| Formula | Symmetry | Method | Result |
|---|---|---|---|
| CaAu2O4 (calcium gold oxide) | I4_1/a | HSE | calculated least direct gap 3.35 eV |
| RbB2F7 | C2/c | r2SCAN+rVV10 | calculated band gap 9.0 eV |
| HgC2N3 | P-1 | r²SCAN | electronic permittivity 3.92 |
| intermetallic ScMg6 | R-3m | r²SCAN | density 2.00 g/cm³; energy above competing phases 26 meV/atom; cohesive energy 2.04 eV/atom; states at Fermi level 0.61 per eV per atom |
| LiSc(CN2)2 | P2/m | r2SCAN+D4 | density 2.45 g/cm³; energy above competing phases 17 meV/atom |
| Sr2GaSi3 (strontium gallium silicide) | P3m1 | r²SCAN | density 3.89 g/cm³; energy above competing phases 21 meV/atom; cohesive energy 3.87 eV/atom; states at Fermi level 0.28 per eV per atom |
| intermetallic NiPdZn2 | I4/mmm | GGA-PBEsol | resistivity at 300 K 4 μΩ cm |
| BaZnAsP | Imm2 | r2SCAN+rVV10 | volume 24 Å³ per atom |